Simulation summary

| crystal | space group | case | method | remark | result |
|---|---|---|---|---|---|
| TaNb2Co2Mo | Cmmm | - | HSE06 | - | heat of formation 0.22 eV atom⁻¹ |
| ordered In0.5Al0.5S | I4/mcm | - | HSE06 | - | polycrystalline shear modulus in the Voigt-Reuss-Hill approximation 26.53 GPa; E_VRH 64.55 GPa; elastic constant C11 67.96 GPa; elastic constant C12 21.67 GPa; elastic constant C13 10.54 GPa; elastic constant C33 128.0 GPa |
| ZnPtNbLi | F-43m | - | r²SCAN | - | directionally averaged hole effective mass (harmonic mean) 0.225 m_0 |
| ZnCd2SeTeS | Cc | - | HSE06 | - | V/N 27.5 Å^3/atom |
| Ni3CoPd2Pt2 | C2/m | - | r²SCAN | - | net magnetization 0.78 μB per atom |
| RbNa2PS4 | I-42m | - | DD-RSH-CAM | - | theoretical band gap 5.12 eV |
| TiNbAu | P4/nmm | at 8 GPa | HSE06 | without LO-TO splitting | ω_max(Γ) 279 1/cm |
| Ni2CoIn3 | Cmmm | on the lattice of Ni2AuIn3 | r²SCAN | - | mean distance to the closest neighbouring atom 2.675 Å; mean bond length between the Co site and its 10 nearest neighbours 2.718 Å |
| SbSeO | I4/mmm | constrained to the BiSeO lattice | r²SCAN | - | mean distance to the closest neighbouring atom 2.340 Å; mean bond length between the Sb site and its 4 nearest neighbours 2.328 Å |
| AlInCdTe4 | I-4 | - | HSE06 | - | V/N 35.0 Å^3/atom |
| LaAsS2 | Cm | - | GGA-PBEsol | doubtful | static dielectric constant 16.0 |
| RbCsSe | P42/mmc | - | mBEEF | - | theoretical lowest direct bandgap 2.297 eV |